{"compound": "copper iron antimonide (CuFeSb)", "space_group": "P4/nmm", "method": "PBEsol", "heat of formation [eV atom⁻¹]": 0.0}
{"compound": "NbWRuNi5", "space_group": "Pmm2", "method": "PBEsol", "heat of formation [eV atom⁻¹]": -0.1}
{"compound": "Cu-Fe-Ni compound Cu₄Fe₃Ni", "space_group": "P4̄m2", "method": "OFR2", "remark": "doubtful: it includes the strain energy of another functional's geometry", "heat of formation [eV atom⁻¹]": 0.1}
{"compound": "calcium selenide (CaSe₂)", "space_group": "C2/c", "method": "MACE-MPA-0 (machine-learned potential)", "remark": "doubtful", "heat of formation [eV atom⁻¹]": -1.3}
{"compound": "WTa₃S₇Te", "space_group": "Pm", "method": "HSE06", "remark": "doubtful: it includes the strain energy of another functional's geometry", "heat of formation [eV atom⁻¹]": -1.0}
{"compound": "V₄TiSSe₉", "space_group": "P3m1", "method": "r²SCAN+rVV10", "remark": "doubtful", "heat of formation [eV atom⁻¹]": -1.0}
{"compound": "mercury magnesium telluride (Hg₂MgTe₃)", "space_group": "I4/mmm", "method": "r2SCAN", "heat of formation [eV atom⁻¹]": -0.3}
{"compound": "Pt-Rh-Al compound PtRh₃Al₄", "space_group": "Im3̄m", "method": "r2SCAN", "heat of formation [eV atom⁻¹]": -1.1}
{"compound": "nickel chromium selenide (Ni₄CrSe₈)", "space_group": "F4̄3m", "method": "PET-OMat-S (machine-learned potential)", "remark": "not the ground state", "heat of formation [eV atom⁻¹]": -0.2}
{"compound": "Ag-Cu compound Ag₅Cu₃", "space_group": "Amm2", "method": "r²SCAN-L", "remark": "doubtful: it includes the strain energy of another functional's geometry", "heat of formation [eV atom⁻¹]": 0.1}
{"compound": "Co-Pt-Fe compound CoPt₃Fe₄", "space_group": "C2/m", "method": "PBEsol", "heat of formation [eV atom⁻¹]": 0.0}
{"compound": "Tl2Cu2HfSe4", "space_group": "C2/m", "method": "PBEsol", "heat of formation [eV atom⁻¹]": -0.6}
{"compound": "CuGaSeS", "space_group": "P4̄", "method": "SCAN+rVV10", "remark": "doubtful: it includes the strain energy of another functional's geometry", "heat of formation [eV atom⁻¹]": -0.6}
{"compound": "PbPdSe₂O₆", "space_group": "C2/c", "method": "WC", "remark": "doubtful: it includes the strain energy of another functional's geometry", "heat of formation [eV atom⁻¹]": -0.8}
{"compound": "niobium monoarsenide", "space_group": "Cmcm", "method": "mBEEF", "remark": "doubtful: it includes the strain energy of another functional's geometry", "heat of formation [eV atom⁻¹]": -0.7}
{"compound": "Fe-Pt-Co compound Fe₃PtCo₄", "space_group": "P4/mmm", "method": "PET-OMat-S (machine-learned potential)", "heat of formation [eV atom⁻¹]": -0.1}
{"compound": "Zn-In compound ZnIn₅", "space_group": "Cmmm", "method": "vdW-DF3-opt1", "remark": "doubtful: it includes the strain energy of another functional's geometry", "heat of formation [eV atom⁻¹]": 0.1}
{"compound": "Hf₂Cu₂SnSiAs₂", "space_group": "P4̄m2", "method": "r²SCAN+SOC", "heat of formation [eV atom⁻¹]": -0.5}
{"compound": "magnesium titanium nitride (MgTi₄N₅)", "space_group": "Immm", "method": "HSE06", "heat of formation [eV atom⁻¹]": -1.7}
{"compound": "TiCrIr6", "space_group": "P-6m2", "method": "PBEsol", "heat of formation [eV atom⁻¹]": -0.5}
{"compound": "Ni4ZnGaN2", "space_group": "P-6m2", "method": "r²SCAN+rVV10", "heat of formation [eV atom⁻¹]": 0.1}
{"compound": "LiLaPt2Al2", "space_group": "P-3m1", "method": "SCAN+rVV10", "heat of formation [eV atom⁻¹]": -1.2}
{"compound": "GeSeS", "space_group": "P2/m", "method": "r2SCAN", "heat of formation [eV atom⁻¹]": 0.0}
{"compound": "In₃B₂N₅", "space_group": "C2/m", "method": "PET-OMAD-S (machine-learned potential)", "heat of formation [eV atom⁻¹]": 0.3}